First-principles data

Crystal & Functional & Remark & Result \\
\hline
amorphous Fe0.45Co0.28Ta0.12B0.15 & r²SCAN & a learned potential made the glass & mass density 9.536 g/cm3; mean coordination 12.3; avg. bond length 2.527 Å; energy of formation 0.0133 eV per atom \\
amorphous Ge23Ag10Te37S30 & r2SCAN with HSE06's shift & a learned potential made the glass; this method failed a lab check: Tauc gap, between like materials & theoretical Tauc gap energy ET 0.674 eV \\